4H-SiC, Se(C) defect, 4H phase, q = 0, C lattice site with 4 C–Si distances of 1.88–1.90 Å
functional: r2SCAN
q_Bader(Si) averaged over 3 atoms 2.2 Å from the defect center: 2.68 e
q_Bader(Si) for one atom 2.5 Å from the defect center: 1.98 e
q_Bader(C) averaged over 3 atoms 3.0 Å from the defect center: -2.79 e
q_Bader(C) averaged over 5 atoms 3.1 Å from the defect center: -2.74 e
q_Bader(C) averaged over 4 atoms 3.2 Å from the defect center: -2.74 e

bare α-quartz SiO2(0001), closed by siloxane bridges, surface Si atom (bonded to 3 O, and to N of the adsorbate; 0.5 Å below the adsorbate-free surface's top heavy atom) beside the adsorbed product of the step Hf(NEtMe)4 → Hf(NEtMe)3* + NEtMe*, coverage 0.70 per nm²
functional: r2SCAN on r2SCAN+rVV10 geometries
remark: the product may have lower forms
Si Bader charge (ground state): 3.17 e

pristine β-Si3N4(0001), surface Si atom (bonded to 3 N, and to F of the adsorbate; 0.2 Å below the adsorbate-free surface's top heavy atom; Si-N 1.72 to 1.75 Å, Si-adsorbate F 1.58 Å) beside reacted octafluorocyclobutane (split into C4F5 (on N and Si) and 3 × F (on Si)), coverage = 0.67/nm2
functional: r2SCAN on r2SCAN+rVV10 geometries
remark: the surface is metastable, as it has a lower form; other products may be lower
Si Bader charge (ground state): 3.12 e
Bader charge of Si with the core hole (hole charge included): 3.15 e